the In-for-Al substitution in the near-interface region of an a-Al₂O₃/bixbyite In₂O₃(001) stack (site in the amorphous Al₂O₃ film, 1.4 Å off interface 1, CN = 4 (O)) was studied in HISS (remark: one site in one model; shallow levels aren't counted), where its equilibrium charge state at any Fermi energy within the band gap of bixbyite-phase In₂O₃ equals 0.00 e.